Calculated properties

A-lanthanum oxide, carbon at the lanthanum position (C_La), net spin moment: 0 μB for charge -1, 1 μB for charge -2, metastable defect configuration for charge -1 by DFT-r2SCAN (remark: it has rearranged away from the named sites; one charge is never the lowest (negative U); the same atoms are lower as another defect; from an extrapolated curve; such barriers missed their lab check, and real ones can be far lower) → classical electron capture barrier at charge -1 from the configuration coordinate diagram 0.04 eV, non-radiative electron-capture barrier by Marcus theory, starting from charge state -1 0.05 eV
2H-aluminum nitride, vacancy–magnesium complex (Vac_Al–Mg_Al), total spin moment of 2 μB in the 0 charge state and 3 μB in the -1 charge state by HISS (remark: the spin is unsure; may be a broken-symmetry spin state; the carrier changes its orbital on the way; such barriers missed their lab check, and real ones can be far lower) → classical thermal barrier for hole capture from the 1D configuration-coordinate model, starting charge state -1 0.51 eV, Marcus hole-capture barrier, q = -1 0.68 eV
IGZO (InGaZnO₄) in No. 10, fluorine–hafnium complex (Fᵢ–Hf_In), cation-ordered structure, In site coordinated by 6 O, average distance 2.19 Å, total magnetic moment 1 μB for q = +1 and 0 μB for q = 0, metastable configuration for q = 0 by HISS (remark: such barriers missed their lab check, and real ones can be far lower) → classical electron capture barrier at charge +1 from the configuration coordinate diagram 0.02 eV, non-radiative electron-capture barrier by Marcus theory, starting from charge state +1 0.03 eV, Marcus hole-capture barrier, q = 0 0.00 eV
monoclinic hafnium oxide, titanium–fluorine complex (Ti_Hf–F_O), on O bonded to 3 Hf at 2.08 Å on average, magnetization 0 μB per cell at charge +1 and 1 μB per cell at charge 0, not the lowest-energy form at charge 0 by HISS (remark: such barriers missed their lab check, and real ones can be far lower) → classical electron capture barrier at charge +1 from the configuration coordinate diagram 0.70 eV, non-radiative electron-capture barrier by Marcus theory, starting from charge state +1 0.73 eV